Crystal  Space group  Case  Functional  Remark  Result
Ge1 Mn1 V1 W1  F-43m  -  DFT (LDA)  not the ground state; doubtful  average DOS within approximately ±0.2 eV of the Fermi level 0.853 states/eV per atom; average Fermi velocity 3.076 10⁵ m/s
Ru1 Ti4  R-3m  -  BEEF-vdW  -  average DOS within approximately ±0.2 eV of the Fermi level 1.087 states/eV per atom
Ni2 Se3  P2_1/m  -  HLE17  -  average DOS within approximately ±0.2 eV of the Fermi level 0.735 states/eV per atom
F1 S1 Sm1  P4/nmm  P = 8 GPa  DFT (r2SCAN)  -  average DOS within approximately ±0.2 eV of the Fermi level 0.770 states/eV per atom; spin polarization around the Fermi energy 99.57 %; largest single-site spin moment (m_max) 4.956 Bohr magnetons